DFT results

AbA BcB AbA BaB AcA polytype of 5-layer WSe2, sites lettered from the bottom, anions in capitals; rev-vdW-DF2 (remark: not checked against measurements); difference in mean electrostatic potential at the atomic sites (layer 2 minus layer 1, counted from the bottom): -40.8 mV; difference in mean electrostatic potential at the atomic sites (layer 3 minus layer 2, counted from the bottom): 50.6 mV; difference in mean electrostatic potential at the atomic sites (layer 4 minus layer 3, counted from the bottom): -0.1 mV; difference in mean electrostatic potential at the atomic sites (layer 5 minus layer 4, counted from the bottom): -61.1 mV
star-C4 adsorbed on Si-terminated tetragonal WSi2(112), star-C4: three bare carbon atoms around a fourth; r²SCAN+rVV10//rev-vdW-DF2 (remark: the same calculation in rev-vdW-DF2 missed its lab check; the surface itself rearranges); ΔE_form (ref. CH4(g) and H2(g)): 8.57 eV
H adatom on clean TaC(100), coverage 0.78 per nm²; RPBE (remark: the same calculation in r2SCAN+rVV10 missed its lab check); adsorbate binding energy E_b (more negative = stronger binding): -2.24 eV; adsorption energy using one-half the total energy of free H2 as the zero: 0.05 eV
fluorinated wurtzite ZnO(10-10), with 11.9 F per nm², ligand transfer F* + SOCl2 → Cl* + SOFCl, which hands Cl to a top Zn atom (originally bonded to 4 F and 1 O), 1.34 nm² cell; ωB97M-V//r²SCAN+rVV10 (remark: r2SCAN+rVV10 missed its lab check on barriers; the surface is metastable, as it has a lower form); activation energy from the adsorbed state: 0.75 eV; transition-state energy relative to the separated reactants: 0.19 eV; reverse reaction barrier with the products still adsorbed: 0.66 eV
Me2O adsorbed on α-cristobalite SiO2(101) with 4.9 single silanols per nm², coverage 0.61 per nm², intact; RPBE-D3//r²SCAN+rVV10 (remark: the same calculation in r2SCAN+rVV10 missed its lab check); adsorbate binding energy E_b (more negative = stronger binding): -0.56 eV
gas-phase reaction V(NtBu)H3 → V(NtBu)H2 + H; ωB97M-V//PBE0-D3(BJ) (remark: not checked against measurements); bond-breaking enthalpy at 298 K: 219.7 kJ mol⁻¹; ΔG_r at 298 K and 1 bar: 182 kJ mol⁻¹; ΔG_r at 500 K and 1 bar: 155 kJ mol⁻¹; ΔG_r at 700 K and 1 bar: 128 kJ mol⁻¹
amorphous InGaZnO4 of low density (4.75 g/cm³), O atom (neighbours Ga at 1.96 Å (which has 4 O), Ga at 1.97 Å (4 O), Zn at 2.07 Å (3 O), Zn at 2.07 Å (4 O); 1.94 Å from the defect) at an O vacancy holding one H (charge +1; as H on metal; the missing O was bonded to 1 In, 1 Ga and 1 Zn; nearest metals Zn at 1.8 Å, Ga at 2.2 Å, In at 2.2 Å, Ga at 3.2 Å and Zn at 3.7 Å); LAK ΔSCF on r²SCAN geometries (remark: not checked against measurements; a learned potential made the glass; without the cell's charged background, about 0.2 eV higher per unit of positive charge); O 1s BE shift vs. mean O BE of the defect-free film: 0.83 eV
third transition state in the aqueous cleavage of the Si-O bond of Si(CH=CH2)(OH)2-OSiH3 (a cluster model of a low-k film or a silane's monolayer) by water (helped by H3PO4), 3 further explicit waters, etchant at 1 mol/L, associative path; at this point: Si-O breaks and H transfer; ωB97M-V/SMD//B3LYP-D4; Wiberg index of the scissile Si–O bond to the leaving group: 0.40; IAO partial charge of the central Si: 1.76 e; IAO charge on the leaving O: -0.92 e
gaseous SiMe2(NH2), name: amidodimethylsilicon; binary-encounter-Bethe (BEB) theory on Hartree-Fock orbitals with an ωB97M-V threshold (remark: not checked against measurements); electron-impact total ionization cross section (TICS) at 50 eV: 11.5 Å²; electron-impact total ionization cross section (TICS) at 70 eV: 12.0 Å²; electron-impact total ionization cross section (TICS) at 100 eV: 11.5 Å²; electron-impact total ionization cross section (TICS) at 200 eV: 8.92 Å²; electron-impact total ionization cross section (TICS) at 500 eV: 5.14 Å²; electron-impact total ionization cross section (TICS) at 1000 eV: 3.09 Å²
polar orthorhombic (Pca21) ZrO2 with Y on 6.25% of the cation sites, Gd on 6.25% of the cation sites and compensating vacancies on 3.12% of the O sites, stress-free, one quasi-random Zr28Y2Gd2O62 cell; hybrid DFT (HSE06) (remark: not checked against measurements; a more distorted form of the stress-free polar phase is lower; 4f levels left out); calculated E_g (counting any defect levels): 5.08 eV
wurtzite AlN co-doped with Li (2.08% of cation sites) and Hf (4.17% of cation sites), stress-free, one quasi-random Al45Hf2LiN48 cell, single domain; DFT-PBEsol (remark: not checked against measurements); piezoelectric tensor component e33: 1.80 C/m2; piezoelectric tensor component e31: -0.67 C/m2; piezoelectric tensor component e15: -0.33 C/m2; e31,f: -1.32 C/m2
an isolated pair of neutral Mg and Ti atoms, lowest electronic state found, classical scattering by the repulsive part of the potential, by centre-of-mass energy; scalar-relativistic PBE0 (remark: not checked against measurements); transport cross section at 100 eV: 3.09 Å²; transport cross section at 300 eV: 1.63 Å²; transport cross section at 1000 eV: 0.725 Å²; transport cross section at 3000 eV: 0.320 Å²
monoclinic HfO2 (P21/c), Al on Hf's site next to interstitial H, charge 0, C1 symmetry, atom: the defect's Al, with 6 O and 1 H as neighbours; DFT (r2SCAN); on-site IFC along the stiffest principal axis (rest of the lattice fixed): 18.0 eV/Å²; self-force constant along the middle principal axis with the rest of the lattice frozen: 13.0 eV/Å²; minimum principal value of the onsite force-constant tensor Φ_ii (all other atoms clamped): 12.0 eV/Å²
α-Al2O3 (R-3c, #167), vacancy-C pair (VO–CO), charge -1, spin 1/2, about C1 symmetry, nucleus: O with 4 Al at 1.86 to 1.97 Å, 1.86 Å from the atom with the most spin; r²SCAN on HSE06 geometries; ¹⁷O nuclear quadrupole coupling e²Qq/h: 2.19 MHz; Voronoi spin population of the atom: 0.027 electrons
β-Ga2O3 (C2/m) with Si on 2.5% of the Ga sites (9.5×10²⁰ cm⁻³), periodic array of neutral dopants, site beside 4 O, at the undoped r2SCAN lattice, no spin-orbit coupling; LAK on r²SCAN geometries (remark: not checked against measurements); ratio of free-electron concentration to dopant concentration: 1
dissociation of adsorbed CoCl into adsorbed Co and Cl on Co(0001); rev-vdW-DF2 (remark: the saddle has no imaginary mode on a rigid slab); Co–Cl distance in the transition state, breaking bond: 3.10 Å; net Bader charge of the adsorbate at the transition state: -0.41 e; zero-point energy contribution to the forward activation barrier: -0.01 eV
neutral He atom interacting with a neutral Hf atom in vacuum, lowest electronic state found, classical scattering by the repulsive part of the potential, Hf striking He at rest, by laboratory energy; scalar-relativistic r²SCAN (remark: not checked against measurements); cross-section for nuclear stopping at an energy of 4559 eV: 337 eV Å²; cross-section for nuclear stopping at an energy of 13678 eV: 521 eV Å²; cross-section for nuclear stopping at an energy of 45593 eV: 745 eV Å²; cross-section for nuclear stopping at an energy of 136780 eV: 903 eV Å²
gaseous Y(hfac)3, hfac: hexafluoroacetylacetonato; PBE0-D3(BJ); d_Y-O (central atom-ligand bond): 2.247 Å; IAO charge on the central Y: 1.49 e; QTAIM charge on the central Y: 2.36 e
adlayer of NiCp on Ni-terminated δ-Ni2Si(100) (axes b < a < c), 1.57 nm² cell; rev-vdW-DF2; work function at a coverage of 3.2 per nm²: 3.88 eV; mean Bader partial charge summed over each adsorbate, at 3.2 adsorbates per square nanometer: -0.27 e; work function at a coverage of 3.8 per nm²: 4.32 eV; mean Bader partial charge summed over each adsorbate, at 3.8 adsorbates per square nanometer: -0.28 e; work function at a coverage of 4.5 per nm²: 4.33 eV; mean Bader partial charge summed over each adsorbate, at 4.5 adsorbates per square nanometer: -0.23 e
Zr-doped SrTiO3 perovskite (1 Zr replacing Ti per 4 f.u.), (001) film at +2% biaxial strain, space group P1; DD-PBE0 on r²SCAN+rVV10 geometries (remark: not checked against measurements; for one orientation of the dopants); calculated E_g: 4.32 eV
GaN, antisite Ga on the N sublattice (GaN), net spin 0 μB at charge +4 and 1 μB at charge +3; HISS (remark: one charge is never the lowest (negative U); an unsure charge correction; such values missed their lab check); vertical optical emission energy, conduction band to defect, charge +4 before capture: 1.93 eV; vertical photoionisation energy for electron release from charge state +3: 3.44 eV; vertical emission energy for recombination of a valence band hole with the defect in charge state +3: 0.62 eV; vertical valence-band-to-defect transition energy, initial charge +4: 2.13 eV
bare Ru(0001), reaction HfCp2Cl2 → Hf(C5H5)2Cl* + Cl* (HfCp2Cl2 = dichlorobis(cyclopentadienyl)hafnium) at a full inhibitor layer of bis(dimethylamino)dimethylsilane (bound by SiMe2(NMe2)2 → SiC6H17N2* + ½ H2; 1.9 per nm²), less one molecule per cell,, 1.57 nm² cell, gas at 10 Pa; transition-state theory on rev-vdW-DF2//r²SCAN+rVV10 (remark: not checked against measurements; from a constrained structure, not a true saddle; the product can fall back, so it assumes a further step that takes 1 s; with estimated vibrations); log10(net TOF / s⁻¹) at 150 °C, without competing reactions: -6.0; log10(net TOF / s⁻¹) at 250 °C, without competing reactions: -7.6; log10(net TOF / s⁻¹) at 350 °C, without competing reactions: -8.7
rutile-structured TiO2 with Ti-site co-substitution of 1 Ga and 1 V per 8-f.u. supercell, lowest arrangement found, stress-free, space group P1, the ideal rutile cell's axes a ≤ b; r²SCAN+rVV10 (remark: this method missed its lab check; the cell is polar, so this may be a frozen ferroelectric's response; undoped rutile TiO2 comes out much too soft); soft-mode frequency along the a axis: 89 cm-1; b-axis soft-mode frequency: 89 cm-1; c-axis soft-mode frequency: 200 cm-1; fraction of the a-axis ionic permittivity due to the soft mode: 0.10; soft-mode share of the b-axis lattice permittivity: 0.24; Δε_soft/ε_ion along c: 0.45
elementary step NH2* + O* → NH* + OH* on Ir(211); RPBE//rev-vdW-DF2 (remark: the barrier may be too low, as DFT didn't follow the whole path; a much lower path may exist); activation energy relative to the separately adsorbed reactants: 1.94 eV